Calculated properties

| crystal | symmetry | case | theory | remark | result | experiment |
|---|---|---|---|---|---|---|
| AuIn | P21/m | neutral In-site vacancy (VIn), 24-atom cell, Au-rich growth conditions | DFT (PBEsol) | doubtful: it relaxed to a cell whose proportions differ from the given one's by over 8% | E_f 0.94 eV | - |
| (10-10)-oriented CuIn6Sb2 surface | P-62m | 13.6 Å thick film | MACE-MPA-0 (machine-learned potential) | - | E_surf 0.24 J/m^2 | - |
| CdO | P63/mmc | (10-10) surface, 10.0 Å film | MACE-MPA-0 (machine-learned potential) | - | E_surf 0.63 J/m^2 | CdO (Fm-3m): mean surface energy 0.5 J/m² (rough surface enthalpy from heat of dissolution of powder, heat of solution calorimetry) |
| Sn6Ge3Si5 | Cm | - | r2SCAN meta-GGA | - | a-axis lattice constant 7.318 angstrom; b 4.225 angstrom; c lattice constant 24.38 angstrom | - |
| CsRbTlCl5 | Imm2 | - | DFT-LDA | doubtful: it includes the strain energy of another functional's geometry | ΔH_mix relative to Cs2TlCl5 (I4mm) and Rb2TlCl5 (I4mm) 2.409 meV atom⁻¹ | - |
| Y4CNSe2 | P2/m | S at the N position (SN), 1-in-4 replacement | HSE06 hybrid DFT | - | substitution energy E_sub -0.93 eV | - |
| LiTlCl4 | C2/m | freestanding sheet, 1 monolayer | optB86b-vdW | - | ionization potential 8.18 eV | - |
| (010)-oriented In2B2As3Sb surface | Cm | 7.4 Å thick film | DFT (PBEsol) | - | ionization potential 4.65 eV | - |
| In5S7 | C2/m | - | r2SCAN meta-GGA | - | DOS within ~0.4 eV of EF 0.144 states/eV per atom | - |
| (11-20)-oriented CsLaTe2 surface | R-3m | 14.1 Å thick film | HSEsol | - | theoretical minimum direct band gap 2.152 eV | - |
| (010)-oriented PuCoC2 surface | Amm2 | 6.7 Å thick film | r2SCAN meta-GGA | doubtful | DOS within ~0.2 eV of EF 0.894 states/eV per atom; DOS spin polarization near EF 76.03 %; maximum local spin moment 5.196 μB | - |
| BaGa4Al3 | P4/mmm | - | HSE06 hybrid DFT | - | incompressibility 56 GPa | - |
| (100)-oriented Au6Ag2Zn3 surface | C2/m | 9.2 Å thick film | DFT (PBEsol) | - | E_surf 1.20 J/m^2 | - |
| Ba3Hf2MnO9 | P-3m1 | - | DD-r2SCANH | - | theoretical band gap 3.89 eV | - |
| (010)-oriented YPt2In surface | P21/m | 8.7 Å thick film | r2SCAN meta-GGA | - | work function 4.11 eV | - |
| (10-10)-oriented ScZn2 surface | P63/mmc | 9.0 Å thick film | optPBE-vdW | - | work function 3.61 eV | - |
| platinum dibismuthide (PtBi2) | Pnnm | - | DFT (PBEsol) | without LO-TO splitting | ω_max(Γ) 152 cm-1 | - |
| ordered Cs0.5Rb0.5SbS2 | C2 | - | optPBE-vdW | - | harmonic average of the effective mass of holes over crystal directions 2.124 m0 | - |
| (100)-oriented NaBGeO4 surface | I-4 | 7.2 Å thick film | HSEsol+SOC | - | theoretical minimum direct band gap 4.539 eV | - |
| FeAg4Pd2Cu2 | Cm | - | MACE-MPA-0 (machine-learned potential) | - | E_form 0.05 eV/atom | - |
| (11-20)-oriented Co4PtNi3 surface | R3m | 5.1 Å thick film | MACE-MPA-0 (machine-learned potential) | - | E_surf 2.26 J/m^2 | - |
| (001)-oriented Rh5Pt4 surface | I4/mmm | 3.8 Å thick film | r2SCAN meta-GGA | - | E_surf 2.38 J/m^2 | - |
| Y2Pd4Ga3Ge | P-4m2 | neutral Pd on the Ga site (PdGa) (5-fold site), 30-atom host supercell, chemical potentials taken from the elemental phases | HSE06 hybrid DFT | doubtful: it includes the strain energy of another functional's geometry | E_f 1.04 eV | - |
| TiWRh3Co3 | P-4m2 | neutral W on the Rh site (WRh) (next to 4 Co, 4 Rh and 4 Ti), periodic cell with 32 atoms | TM | - | DOS within ~0.4 eV of EF 0.825 states/eV per atom | - |